[BEEF-vdW] Al3AsIn4Sb6 (P1), neutral antimony vacancy (VSb) (site 2 of 6), 28-atom cell, from the pure elements (remark: doubtful: it includes the strain energy of another functional's geometry): energy of formation = 2.11 eV
[hybrid DFT (HSE06)] Zr3Ni2Si4 (C2/m), neutral Zr vacancy (12-fold site), 27-atom cell, from the pure elements (remark: doubtful: it includes the strain energy of another functional's geometry): energy of formation = 4.43 eV
[vdW-DF-cx] CdZn6O7 (cadmium zinc oxide) (C2), neutral oxygen vacancy (VO) (site 3 of 4), 28-atom cell, from the pure elements (remark: doubtful: it includes the strain energy of another functional's geometry): energy of formation = 4.42 eV
[DFT (r2SCAN)] MgSe4TeZn4 (Cm), neutral selenium vacancy (VSe) (site 4 of 4), 30-atom cell, from the pure elements: energy of formation = 3.99 eV
[LAK] NbRu3Ge2 (niobium ruthenium germanide) (P4/mmm), neutral germanium vacancy (VGe), 24-atom cell, from the pure elements (remark: doubtful: it includes the strain energy of another functional's geometry): energy of formation = 0.77 eV
[DFT (PBEsol)] Zr2VSe6, neutral Zr-on-V antisite in a sheet, 36-atom cell, from the pure elements: energy of formation = -2.23 eV
[BEEF-vdW] W3B (Cmcm), neutral W vacancy (11-fold site), 24-atom cell, B-rich (remark: doubtful: it includes the strain energy of another functional's geometry): energy of formation = 2.76 eV
[MACE-MPA-0 (machine-learned potential)] Mn2Rh3Ge (manganese rhodium germanide) (P-3m1), neutral manganese-on-rhodium antisite defect (MnRh) (next to 2 Ge and 6 Mn), 36-atom cell, from the pure elements: energy of formation = 1.21 eV
[r2SCAN+rVV10] Cr4BiSe8 (chromium bismuth selenide) (R-3m), neutral selenium vacancy (VSe) (site 1 of 2), 26-atom cell, from the pure elements (remark: doubtful: it includes the strain energy of another functional's geometry): energy of formation = 1.27 eV
[rev-vdW-DF2] intermetallic RuIrCu2Al8 (C222), neutral copper vacancy (VCu) (next to 8 Al and 2 Ru), 36-atom cell, from the pure elements (remark: doubtful: it includes the strain energy of another functional's geometry): energy of formation = 0.97 eV
[DFT (r2SCAN)] CeRu2P2 (cerium ruthenium phosphide) (I4/mmm), neutral cerium vacancy (VCe), 25-atom cell, from the pure elements (remark: doubtful: it includes the strain energy of another functional's geometry): energy of formation = 3.22 eV
[DFT (PBEsol)] La4CoSnBi (P21/m), neutral La vacancy (next to 2 Bi, 1 Co, 4 La and 3 Sn), 28-atom cell, from the pure elements (remark: doubtful: it relaxed to a cell whose proportions differ from the given one's by over 8%): energy of formation = 3.01 eV